Q: What does LAK on r²SCAN geometries give for an O atom (bonded to 4 Zn; 2.73 Å from the defect) at interstitial H (charge +1; as a hydroxyl; nearest metals Zn at 2.3 Å, Zn at 2.3 Å, Zn at 2.4 Å, Zn at 2.6 Å and Zn at 2.9 Å) in gallium zinc oxide (amorphous, 1 Ga per 5 Zn) (remark: such values missed their lab check; a learned potential made the glass; the sign means little, as η is near 1)?
A: The quadrupole coupling C_Q of ¹⁷O is 2.12 MHz.

Q: What does HSE06 on r²SCAN geometries give for a Ga atom (with a share of the trapped electrons; neighbours O at 1.91, 1.93 and 1.98 Å; nearest metal Ga at 2.45 Å; 2.26 Å from the defect) at an O vacancy holding one H (charge -1; as H on metal; the missing O was bonded to 2 In and 2 Ga; nearest metals Ga at 2.3 Å, In at 2.3 Å, Ga at 2.5 Å, In at 2.7 Å and Ga at 2.8 Å) in indium gallium oxide (amorphous, 1 In per 1 Ga) (remark: such values missed their lab check; a learned potential made the glass; it may ionize in a larger cell; metals trap two of the electrons, and in HSE06 such forms are almost never as stable as charge +1)?
A: The quadrupole coupling C_Q of ⁷¹Ga is -29.6 MHz and the field-gradient asymmetry η is 0.31.

Task: estimate the PW6B95-D3(BJ)//ωB97X-D3(BJ) result for the gas-phase proton-transfer reaction Sn(CH$_{3}$)Cl$_{3}$ + HCl → SnCl$_{4}$ + CH$_{4}$.
Answer: reaction enthalpy at 298 K -72.9 kJ/mol

Task: estimate the r²SCAN+rVV10 result for polar orthorhombic (Pca21) ZrO2 with Sc on 6.25% of the cation sites and Mo on 3.12% of the cation sites (stress-free, one quasi-random Zr29Sc2MoO64 cell, uniform polarization reversal through the tetragonal structure).
Answer: volume per cation site (at the transition state) 33.92 Å³ and computed band gap (at the transition state) 2.55 eV

Q: What does TASK give for an N vacancy close to the Si$_{3}$N$_{4}$/Al$_{0.25}$Ga$_{0.75}$N interface for the two polar orientations of Al$_{0.25}$Ga$_{0.75}$N (5.0 Å into the a-Si$_{3}$N$_{4}$ layer from interface 1 with the (0001) metal face of Al$_{0.25}$Ga$_{0.75}$N, bonded to 3 Si) (remark: one site in one model; includes a wider rearrangement of the stack; the carrier is trapped on other atoms nearby; the same calculation in HSE06 missed its lab check)?
A: The effective correlation energy U (charge +1) is 2.01 eV.

Q: What does PBEsol on HSE06+D3(BJ) geometries give for an O vacancy (charge +2; 4.2 Å into the amorphous HfO2 from the interface; nearest its centre are O at 1.8 Å, Hf at 2.3 Å and Hf at 2.4 Å) in a stack of a-HfO$_{2}$/ML-MoS$_{2}$ (remark: atoms' shifts narrowly missed their lab check; one small model of the interface)?
A: The initial-state Hf 4f binding-energy shift caused by the defect (one atom 3.5 Å from the defect's centre) is 0.20 eV and the initial-state O 1s binding-energy shift caused by the defect (one atom 3.6 Å from the defect's centre) is 0.19 eV.

Q: What does LAK on r²SCAN geometries give for an O atom (bonded to 3 Ga at 1.86 to 1.89 Å) in indium gallium oxide (amorphous, 1 In per 2 Ga) (defect-free, melt-quenched sample 4) (remark: such values missed their lab check; a learned potential made the glass)?
A: The quadrupole coupling C_Q of ¹⁷O is 6.71 MHz.

Task: estimate the PBEsol result for polar orthorhombic (Pca21) ZrO2 with Sc on 6.25% of the cation sites and Cl on 3.12% of the anion sites (stress-free, one quasi-random Zr30Sc2O62Cl2 cell, single domain, axis 1 the long one and 3 along the polarization as counted from fluorite) (remark: not checked against measurements).
Answer: elastic constant C11 348 GPa, elastic constant C22 350 GPa, elastic constant C33 334 GPa, elastic constant C23 114 GPa, elastic constant C13 98 GPa and elastic constant C12 137 GPa

Q: What does r²SCAN give for cleavage through a sheet of Rh on Ru sites in the (0001) plane of Ru in P63/mmc (3.95 Rh per nm² or 1 per 4 primitive cells of the plane, neutral cell, cut between atomic planes 2.13 Å apart)?
A: The rigid separation energy (at a rigid opening of 2.2 Å) is 5.179 J/m² and the rigid separation energy (rigidly separated, far apart) is 5.653 J/m².

Task: estimate the HSE06 on r²SCAN+rVV10 geometries result for layered hexagonal (held flat) Zn0.67Mg0.33O with Ca on 16.7% of the cation sites (stress-free, one quasi-random Zn24Mg16Ca8O48 cell) (remark: not checked against measurements).
Answer: highest filled level relative to the wurtzite phase's (aligned at the anions) 0.39 eV and lowest empty level relative to the wurtzite phase's (aligned at the anions) 0.11 eV

Task: estimate the r²SCAN-D4//ωB97X-D3(BJ) result for the gas-phase dissociation RhCp(vtms) → RhCp + SiMe3(vinyl) (vtms: vinyltrimethylsilane) (remark: not checked against measurements).
Answer: bond dissociation energy at 0 K 2.53 eV

Q: What does PBEsol ΔSCF on r²SCAN+rVV10 geometries give for a C atom (in C9H17N2Zr; bonded to H, 2 C and Zr; one of 5 alike) of the adsorbed product of the step O-H* + ZrCp(NMe2)3 → O-Zr(C5H5)(NMe2)2* + HNMe2 on hydroxylated ($\bar{1}$11) surface of monoclinic HfO$_{2}$ (2.3 terminal OH/nm², 2.3 bridging OH/nm², 2.3 H$_{2}$O/nm²) (θ = 0.76 nm⁻²) (remark: its lab check passed, but had no case like this; the product may have lower forms)?
A: The core-level C 1s binding energy (from the vacuum level of the adsorbate-free surface, calibrated to one measured line) is 289.37 eV.

Q: What does PBEsol give for the band of the antisymmetric C-H stretch of CH3 bonded to Ir (2 modes per cell) at the reacting site before the step Me* + H* → CH4 (earlier: CH4 dissociates at a bond to H) on pristine Ir(111) (simulation cell of 1.0 nm²) (remark: not checked against measurements)?
A: The infrared intensity (per cell, field normal to the surface) is 0.0 km/mol.

Task: estimate the r²SCAN on HSE06 geometries result for the Sc$_\text{Zr}$–V$_\text{O}$ pair in baddeleyite (zirconia) (charge 0, spin 1/2, on the O site with 3 Zr at a mean 2.09 Å, about C1 symmetry, nucleus: Zr with 7 O at 2.06 to 2.27 Å, 3.4 Å from the atom with the most spin) (remark: hardly checked against measurements for such a metal; much of the isotropic part may be the PAW potential's error; the isotropic part is numerically unsure by about 3 MHz; the orbital term is left out, and may be large; the isotropic part lacks core polarization; in a test radical the isotropic part was over 25% off the all-electron value).
Answer: isotropic ⁹¹Zr hyperfine coupling a -7.69 MHz

Task: estimate the ωB97X-D3(BJ) result for the gas-phase abstraction Cu(P(CH3)3)Cp + NH2 → Cu(P(CH2)(CH3)2)Cp + NH3.
Answer: activation entropy at 298 K and 1 bar (from separated reactants, doublet path) -156.5 J/(mol K) and zero-point contribution to the activation enthalpy (from separated reactants, doublet path) 2.8 kJ/mol

Q: What does r²SCAN give for a Ge dangling bond (backed by three Ge) with added F near the interface of GeO2 on Ge(001) (model 2) (0.0 Å into the Ge from interface 2) (remark: one site in one model; the site was built around H, so may be tight; a lower structure may be missing; not checked against measurements)?
A: The passivation reaction energy (negative if exothermic) exchanging atoms with F2 molecules (Fermi level at mid-gap of Ge) is -3.27 eV and the passivation reaction energy (negative if exothermic) from HF, releasing 1/2 H2 (Fermi level at mid-gap of Ge) is -0.45 eV.

Q: What does r²SCAN give for cleavage through a sheet of Mg on Mo sites in the (100) plane of Mo in Im-3m (2.52 Mg per nm² or 1 per 4 primitive cells of the plane, neutral cell, cut between atomic planes 1.58 Å apart) (remark: r2SCAN probably overstates the clean faces' magnetism)?
A: The traction (at a rigid opening of 0.25 Å) is 27.5 GPa, the traction (at a rigid opening of 0.45 Å) is 36.5 GPa, the traction (at a rigid opening of 0.61 Å) is 38.2 GPa, the traction (at a rigid opening of 0.65 Å) is 38.2 GPa, the traction (at a rigid opening of 0.9 Å) is 35.1 GPa and the traction (at a rigid opening of 1.4 Å) is 24.2 GPa.

Q: What does transition-state theory on r²SCAN+rVV10 give for an isolated Mo adatom on Al(111) under 3% biaxial tensile strain (remark: not checked against measurements; functionals disagree on its spin; the prefactor is assumed, and may be tenfold off; only a scale, as the barrier is under 3 kT)?
A: The rate per path of exchange with a surface atom (400 °C) is 5.9e+11 s⁻¹.

Q: What does PBE0-D3(BJ) on r²SCAN+rVV10 geometries give for the reaction Zn-O + H2 → Zn-H + H-O of one molecule with one Zn-O bond in a-InGaZnO$_{4}$ (single site picked for low TS energy, d(Zn–O) = 1.97 Å, attacked Zn coordination 4 O, leaving O coordination 2 Zn + 2 In, angles to the bond at that O = 84°, 113°, 166°) (remark: a learned potential made the glass; reducing the cations instead may be far more favourable)?
A: The computed gap of the cell at Γ (at the transition state) is 3.27 eV and the computed gap of the cell at Γ (in the product) is 2.62 eV.

Q: What does ωB97X-D3(BJ) give for the product complex of the gas-phase reaction Mo(N(CH3)2)4 + C6H5OH → Mo(OC6H5)(N(CH3)2)3 + HN(CH3)2 (singlet; second reactant: a molecular model of a phenolic hydroxyl; surface modeled: an oxidised carbon mask, or a resist)?
A: The Mo-N distance (bond that the reaction breaks) is 2.48 Å, the Mo-N Mayer bond order (bond that the reaction breaks) is 0.26, the H-O distance (bond that the reaction breaks) is 2.09 Å, the H-O Mayer bond order (bond that the reaction breaks) is 0.00, the Mo-O distance (bond that the reaction forms) is 2.00 Å and the Mo-O Mayer bond order (bond that the reaction forms) is 0.66.

Task: estimate the HSE06 on r²SCAN geometries result for an O atom (neighbours Zn at 1.89 Å (which has 3 O), Zn at 1.89 Å (4 O), In at 2.00 Å (5 O); 2.52 Å from the defect) at an O vacancy holding one H (charge -1; as H on metal; the missing O was bonded to 2 In and 2 Zn; nearest metals Zn at 1.7 Å, In at 1.8 Å, Zn at 2.0 Å, In at 2.4 Å and In at 3.5 Å) in amorphous mixed oxide of indium, gallium and zinc in the atomic proportions 2:1:3 (remark: such values missed their lab check; a learned potential made the glass; it may ionize in a larger cell; metals trap two of the electrons, and in HSE06 such forms are almost never as stable as charge +1).
Answer: quadrupole coupling C_Q of ¹⁷O 4.85 MHz and field-gradient asymmetry η 0.23

Task: estimate the r²SCAN+rVV10 result for Ti-doped polar orthorhombic Hf$_{0.5}$Zr$_{0.5}$O$_{2}$ (Pca2₁) with Ti on 12.5% of cation sites ((111) film, +2% biaxial strain, Hf$_{14}$Zr$_{14}$Ti$_{4}$O$_{64}$ SQS cell, homogeneous polarization switching via the tetragonal phase) (remark: not checked against measurements).
Answer: switching barrier 37.9 meV per formula unit, energy of the reversed state relative to the start, with the dopants left in place 8.7 meV per formula unit, spontaneous polarization (half the charge switched along c) 42.8 μC/cm² and spontaneous polarization (normal to the film) 24.5 μC/cm²

Task: estimate the r²SCAN+rVV10 result for the etch step (*Ge)(*Si)Ge(OH)2 + H2O(g) → (*Ge)Ge(OH)3 + *SiH (H2O breaking the Ge-Si back bond; once the site has reacted with 1 H2O) on dimerized Si$_{0.5}$Ge$_{0.5}$(100)-(2×1) with all dimer atoms singly capped by hydrogen (reacting Ge with initial Ge–O 1.79, 1.80 Å, Ge–Si 2.40 Å and Ge–Ge 2.44 Å, 2.40 Å bond cleaved, 1.22 nm² supercell) (remark: one random arrangement of the alloy).
Answer: change in the cell's outward dipole (at the transition state, from the surface before the step) 0.10 e Å, Hirshfeld charge of the reacting Si atom (at the transition state) -0.12 e, Hirshfeld charge of the reacting Ge atom (at the transition state) 0.42 e, Hirshfeld charge of the reacting O atom (at the transition state) -0.16 e, Hirshfeld charge of the reacting H atom (at the transition state) 0.10 e and change in the cell's outward dipole (with the products adsorbed, from the surface before the step) -0.08 e Å

Task: estimate the r²SCAN ΔSCF on r²SCAN+rVV10 geometries result for a C atom (bonded to H and 2 C; one of 3 alike) of intact adsorbed pyridine on bare Si(100) in the p(2×2) buckled-dimer reconstruction (θ = 0.85 nm⁻²) (remark: not checked against measurements).
Answer: initial-state part of the C 1s shift (relative to C bonded to H and 2 C in gaseous pyridine, a mean over 3 such atoms) 1.85 eV